Within hybrid DFT (HSE06), ScHfCo4 (space group F-43m) is found to have a density of states within about 0.4 eV of the Fermi level of 0.771 states/eV per atom. $\mathrm{V_{Y}}$[0] (18-fold site) in Al$_3$Ni$_2$Y (space group P6/mmm, #191) (36-atom simulation cell) was studied in DFT (PBEsol), where its density of states within about 0.4 eV of the Fermi level equals 0.468 states/eV per atom. Within optB88-vdW, BiCuBa (space group P$\bar{6}$m2, #187) is found to have a density of states within about 0.4 eV of the Fermi level of 0.246 states/eV per atom. Sc$_4$Te$_4$Se (space group C2/m, #12) was studied in SOGGA, where its density of states within about 0.4 eV of the Fermi level equals 0.465 states/eV per atom. Within OFR2, AlZn$_5$Sr$_6$ (space group Cmmm, #65) is found to have a density of states within about 0.4 eV of the Fermi level of 0.704 states/eV per atom. Pt$_2$Te$_3$ (space group R$\bar{3}$m, #166) was studied in MS-B86bl, where its density of states within about 0.4 eV of the Fermi level equals 0.321 states/eV per atom. ditantalum nitride (space group P$\bar{3}$1m, #162) was studied in BEEF-vdW, where its density of states within about 0.4 eV of the Fermi level equals 0.378 states/eV per atom. Within MVS, $\mathrm{F_{O}}$ in YbRbO$_2$ (space group R$\bar{3}$m, #166) (1 of 14 replaced) is found to have a density of states within about 0.4 eV of the Fermi level of 0.137 states/eV per atom.